DFT results

transition-state theory on HSE06-D3(BJ)//r2SCAN+rVV10 predicts that the reaction O-Si(SiCl3)Cl2* + glycol → O-Si(SiCl3)Cl(OCH2CH2OH)* + HCl (co-reactant's ligand exchange; following O-H* + Si2Cl6 → O-Si(SiCl3)Cl2* + HCl; the grafted Si is bonded to one O of the surface; SiCl3 = trichlorosilyl) on hydroxylated α-cristobalite SiO2(101) (single silanols, 4.9 OH/nm²) (A_cell = 1.63 nm²) (remark: r2SCAN+rVV10 missed its lab check on barriers; a higher saddle may lie on the way) has a log10 reaction rate (s⁻¹ per free site, from the gas, 1 Torr, 100 °C) of 3.1, a log10 reaction rate (s⁻¹ per free site, from the gas, 1 Torr, 200 °C) of 2.1, a log10 reaction rate (s⁻¹ per free site, from the gas, 1 Torr, 300 °C) of 1.4, a log10 reaction rate (s⁻¹ per free site, from the gas, 1 Torr, 400 °C) of 1.0, a decadic logarithm of the unimolecular rate constant (s⁻¹) for reaction of the adsorbed complex at 100 °C of 4.7 and a decadic logarithm of the unimolecular rate constant (s⁻¹) for reaction of the adsorbed complex at 200 °C of 6.3. HSE06 at r2SCAN's lattice predicts that Be on Si's site next to interstitial O in 4H-SiC [P63mc] (4H polytype, charge 0, Cs symmetry, local vibrational mode: the highest of 2, shared by the defect's Be and O) has a harmonic frequency calculated in the 96-atom host supercell with one k-point of 1112 cm⁻¹.